Simulation summary

Calculations on the (100) surface of CoPdNi [C2/m] (10.6 Å film) with r²SCAN yield a surface energy of 1.9 J/m². With r²SCAN, we obtain for ZnLi$_{2}$SiS$_{4}$(100) [I$\bar{4}$, tetragonal] (11.1 Å thick film) a surface energy of 0.6 J/m². Calculations on ZnRu$_{4}$V$_{3}$(11$\bar{2}$0) [R$\bar{3}$m, rhombohedral] (8.4 Å thick film) with r²SCAN yield a surface energy of 2.7 J/m². With MACE-MPA-0 (machine-learned potential), we obtain for In$_{2}$Zr(001) [I4$_{1}$/amd, tetragonal] (6.8 Å thick film) a surface energy of 1.0 J/m². Calculations on Sn$_{4}$Rh$_{3}$(10$\bar{1}$1) [R$\bar{3}$m, rhombohedral] (10.5 Å thick film) with vdW-DF-cx (remark: doubtful: it includes the strain energy of another functional's geometry) yield a surface energy of 1.3 J/m². With HSE, we obtain for the (100) surface of YSc2ZrSb2 [I4mm] (4.2 Å film) (remark: doubtful: it includes the strain energy of another functional's geometry) a surface energy of 1.3 J/m². Calculations on AuPt(101) [P4/nmm, tetragonal] (10.6 Å thick film) with HSE12s (remark: doubtful: it includes the strain energy of another functional's geometry) yield a surface energy of 1.3 J/m². Calculations on the (001) surface of Ca2WO5 [C2] (16.1 Å film) with GGA-PBEsol yield a surface energy of 0.6 J/m². With PET-OMAD-S (machine-learned potential), we obtain for AlRh$_{8}$(110) [I4/mmm, tetragonal] (5.7 Å thick film) a surface energy of 2.4 J/m². Calculations on MgCaGe(001) [P4/nmm, tetragonal] (14.6 Å thick film) with r2SCAN+rVV10 (remark: doubtful: it includes the strain energy of another functional's geometry) yield a surface energy of 0.7 J/m². With r2SCAN+SOC, we obtain for Ti$_{2}$HfSi$_{2}$(101) [P4/mbm, tetragonal] (6.0 Å thick film) (remark: doubtful: it includes the strain energy of another functional's geometry) a surface energy of 2.4 J/m². With GGA-PBEsol, we obtain for Sn$_{2}$RhCa(001) [Cmcm, orthorhombic] (14.9 Å thick film) a surface energy of 1.0 J/m². With HSE, we obtain for the (100) surface of BaAg3In [I4mm] (5.0 Å film) (remark: doubtful: it includes the strain energy of another functional's geometry) a surface energy of 0.6 J/m². Calculations on L12 Ni$_{3}$Pt(311) [Pm$\bar{3}$m, cubic] (4.3 Å thick film) with HISS (remark: doubtful: it includes the strain energy of another functional's geometry) yield a surface energy of 1.6 J/m². With r²SCAN, we obtain for the (101) surface of rutile SnO2 [P42/mnm] (10.7 Å film) a surface energy of 1.7 J/m². With r²SCAN, we obtain for the (111) surface of Ni8N [Fm-3m] (16.4 Å film) a surface energy of 2.1 J/m². Calculations on wolframite-type NbInO$_{4}$(010) (11.6 Å thick film) with HSE yield a surface energy of 0.7 J/m². Calculations on the (001) surface of ScZr2Bi [Cmcm] (4.3 Å film) with r²SCAN yield a surface energy of 1.3 J/m². With r²SCAN, we obtain for Ga$_{4}$NiCo$_{2}$Ir(11$\bar{2}$0) [R$\bar{3}$m, rhombohedral] (4.1 Å thick film) a surface energy of 1.4 J/m². Calculations on Pt$_{3}$GeBi$_{5}$(10$\bar{1}$0) [P31m, trigonal] (17.1 Å thick film) with r²SCAN yield a surface energy of 0.6 J/m². Calculations on Ga$_{2}$NiRhLa(100) [P4/nmm, tetragonal] (8.5 Å thick film) with BEEF-vdW (remark: doubtful: it includes the strain energy of another functional's geometry) yield a surface energy of 1.3 J/m². Calculations on GaCd$_{2}$AgSe$_{4}$(010) [Cm, monoclinic] (4.2 Å thick film) with PBEsol+D3(BJ) (remark: doubtful: it includes the strain energy of another functional's geometry) yield a surface energy of 0.5 J/m². Calculations on Zn$_{2}$MgSSe$_{2}$(100) [I$\bar{4}$m2, tetragonal] (6.0 Å thick film) with SevenNet-0 (machine-learned potential) yield a surface energy of 0.4 J/m². Calculations on CoRuCaSi$_{2}$(100) [I$\bar{4}$m2, tetragonal] (10.0 Å thick film) with GGA-PBEsol yield a surface energy of 2.1 J/m². With BEEF-vdW, we obtain for the (101) surface of Rh4Pt5Zn [P4/mmm] (10.8 Å film) (remark: doubtful: it includes the strain energy of another functional's geometry) a surface energy of 1.9 J/m². Calculations on Cu$_{5}$Pt$_{2}$(001) [C2/c, monoclinic] (17.0 Å thick film) with r²SCAN yield a surface energy of 2.1 J/m². With GGA-PBEsol, we obtain for orthorhombic KCNS(010) (16.4 Å thick film) a surface energy of 0.2 J/m². With GGA-PBEsol, we obtain for SnMoTi(110) [I4/mmm, tetragonal] (4.4 Å thick film) a surface energy of 1.7 J/m². Calculations on Ir$_{2}$FeW(100) [I4/mmm, tetragonal] (3.8 Å thick film) with PET-OMat-S (machine-learned potential) yield a surface energy of 3.0 J/m². Calculations on the (100) surface of LaAg2Zn2 [I4/mmm] (4.3 Å film) with HSE (remark: doubtful: it includes the strain energy of another functional's geometry) yield a surface energy of 0.9 J/m². Calculations on Sn$_{4}$NiLa$_{2}$(010) [Amm2, orthorhombic] (4.5 Å thick film) with HSE (remark: doubtful: it includes the strain energy of another functional's geometry) yield a surface energy of 1.0 J/m². With HSE, we obtain for the (110) surface of FeRh5Ga4 [P4/mmm] (8.4 Å film) (remark: doubtful: it includes the strain energy of another functional's geometry) a surface energy of 1.6 J/m².